Calculated properties

Na2TaNbO6 (P4/mmm)
functional: PBE
remark: doubtful: it includes the strain energy of another functional's geometry
energy of mixing ΔE_mix (reference states: NaTaO3 and NaNbO3, both in space group Pm-3m): 0.292 meV/atom

Na4Ta3NbO12 (Im-3m)
functional: LDA
remark: doubtful: the cell and its end members may not have kept one structure
energy of mixing ΔE_mix (reference states: NaTaO3 and NaNbO3, both in space group Pm-3m): 0.173 meV/atom